According to DFT (r2SCAN), the (111) surface of DyTaN2 in Pnma has a surface formation energy of 1.82 J m⁻².
According to r²SCAN+rVV10, ZrAsTe in #129 has an atomic volume of 22.3 A^3/atom.
According to DFT (r2SCAN), ScMoO2 in #11 (no spin) has an atomic volume of 13.4 A^3/atom.
At the DFT (r2SCAN) level, Nb5Te in Cmmm shows a magnetization M of 0.00 Bohr magnetons per atom.
According to DFT (r2SCAN), the Hf2Co2Zn (1 0 1) surface in #71 has a work function Φ of 3.55 eV.
At the DFT (r2SCAN) level, monazite-type YPO4 shows a shear elastic modulus of 66 GPa and an elastic modulus (E) of 171 GPa.
According to hybrid DFT (HSE06), MgBeTe2 in #122 has a calculated minimum direct band gap of 2.90 eV and a calculated band gap including spin-orbit coupling of 2.62 eV.
At the r²SCANh level, Bi16Mg7ScO48 in Fmmm shows an E_f of -1.40 eV/atom.
At the G0W0@r²SCAN, with spin-orbit coupling where it matters, at 300 K level, MgSiAsP in I212121 (start: r²SCAN, carriers: electrons) shows an n-type DOS effective mass md* at the G₀W₀ level of 0.37 m_e.
According to r²SCAN+rVV10, ordered Hg0.2Cd0.8Se in #156 has a magnetization M of 0.00 Bohr magnetons per atom.
According to DFT (r2SCAN), the (110) surface of LaAu4 in I4/mmm has a surface formation energy of 0.82 J m⁻².
At the r²SCAN+rVV10 level, Sb2TeS2 in R3m shows an atomic volume of 26.9 A^3/atom.
According to DFT (PBEsol), the (112) surface of Pd5InAs in P4/mmm has a surface formation energy of 1.39 J m⁻².
At the DFT (r2SCAN) level, Mn2Fe3Al4 in #164 shows a root mean square Fermi velocity of 4.95 10⁵ m/s, an ωp,a of 5.19 eV, a plasma frequency along the b axis of 5.19 eV and a c-axis plasma frequency of 5.14 eV.
At the DFT (r2SCAN) level, ordered Zr0.75Ti0.25As in #221 shows an E_f of -1.18 eV/atom.
At the r²SCAN+rVV10 level, the (111) surface of CuCrAs2S6 in C2 (remark: may be polar) shows a surface formation energy of 0.23 J m⁻².